Simulation summary

r2SCAN run on one N atom replacing one O atom in amorphous In-Ga-Zn oxide (In:Ga:Zn atomic ratio 2:1:1), charge -1, as a nitride ion, with N bonded to Zn at 1.90 Å, Zn at 1.95 Å, In at 2.10 Å, In at 2.12 Å (remark: a learned potential made the glass) finished: wavenumber of the highest harmonic normal mode of the defect in a frozen host = 692 cm⁻¹, net Bader charge of that nitrogen atom = -1.53 e
r2SCAN ΔSCF on HSE06 geometries run on HfO2 on In-terminated InP(001), O atom (bonded to 2 Hf at 1.90 to 2.02 Å with an angle of 120°; 4.6 Å into the amorphous HfO2 from the interface) in a stack (remark: atoms' shifts narrowly missed their lab check; one small model of the interface) finished: O 1s binding energy shift relative to the average inside the amorphous HfO2 = -0.87 eV